Computed values

When CH₂NC adsorbed at the Ni-terminated (100) face of δ-Ni₂Si, with axes b < a < c is calculated with rev-vdW-DF2 (remark: this method missed its lab check), the formation energy taking CH₄(g), NH₃(g) and H₂(g) as reference states is 3.27 eV. When CH₂CCHC(ads) on CoSi₂(110) with Co/Si termination is calculated with optB88-vdW//rev-vdW-DF2 (remark: the same calculation in rev-vdW-DF2 missed its lab check), the reaction energy of formation from gaseous CH₄ and gaseous H₂ is 4.71 eV. We ran r2SCAN+rVV10//rev-vdW-DF2 on Sc(acac)2 adsorbed on Sc/Si-terminated ScSi(010) (axes c < a < b) (acac: acetylacetonate) (remark: the same calculation in rev-vdW-DF2 missed its lab check; the program warned about an electronic state) and found that its formation energy relative to Sc(s), CH₄(g), H₂O(g) and H₂(g) is 2.63 eV. We ran HSE06 on interstitial Cl in amorphous InGaZnO4 (cooled at 3 K/ps) (at a site where it rests at charge -1 as a chloride ion, with Cl bonded to Zn at 2.41 Å, In at 2.58 Å, Fermi level at the conduction band minimum, against ½Cl2) (remark: a learned potential made the glass; not checked against measurements; one site in one model) and found that its E_form, charge state -1 is 0.04 eV.